Computed values

| Crystal | Space group | Case | Theory | Remark | Isotropic ¹¹⁹Sn hyperfine coupling constant A_iso [MHz] | ¹¹⁹Sn dipolar hyperfine coupling T (A∥ = a_iso + 2T) [MHz] |
|---|---|---|---|---|---|---|
| diamond-cubic Ge | Fd-3m | Sn on Ge's site next to interstitial H, at the measured lattice, charge 0, spin 1/2, about C3v symmetry, nucleus: Sn with 4 Ge at 2.60 to 2.84 Å, part of the defect and with the most spin | r2SCAN on HSE06 geometries | this charge is never the stable one; sensitive to the k-mesh; rough, as it's sensitive to the k-mesh; the isotropic part lacks core polarization | -2080 | -244 |
| rutile SnO2 | P42/mnm | Al on Sn's site next to Ga on Sn's site, charge -1, spin 1/2, about Cs symmetry, nucleus: Sn with 6 O at 2.04 to 2.19 Å, 2.19 Å from the atom with the most spin | r2SCAN on HSE06 geometries | the isotropic part lacks core polarization | 155 | 7.60 |
| zinc-blende SiGe | F-43m | Sn on Ge's site next to a vacancy of Si, an ordered alloy, charge 0, spin 1, about C3v symmetry, nucleus: Sn with 3 Si at 2.69 to 2.70 Å, part of the defect, 3.12 Å from the atom with the most spin | DD-PBE0 on HSE06 geometries | the ground state is unsure; probably depends on the cell's size; the isotropic part lacks core polarization | 145 | 2.45 |
| ZB GaAs | - | Va_Ga–Sn_Ga complex, charge -1, spin 1/2, about C1 symmetry, nucleus: Sn with 4 As at 2.58 to 2.61 Å, part of the defect, 4.6 Å from the atom with the most spin | r2SCAN on HSE06 geometries | probably depends on the cell's size; sensitive to the k-mesh; rough, as it's sensitive to the k-mesh; the isotropic part lacks core polarization | 3.44 | -1.10 |
| monoclinic HfO2 | - | Sn_Hf–Si_Hf complex, charge -1, spin 1/2, about C1 symmetry, nucleus: Sn with 6 O at 2.05 to 2.44 Å, part of the defect and with the most spin | PBEsol on HSE06 geometries | this charge is never the stable one; the isotropic part lacks core polarization | -19969 | -92.9 |
| α-quartz SiO2 | - | Li_i–Sn_Si complex, charge 0, spin 1/2, about C1 symmetry, nucleus: Sn with 4 O at 1.96 to 2.11 Å, part of the defect and with the most spin | PBEsol on HSE06 geometries | the isotropic part lacks core polarization | -14770 | -169 |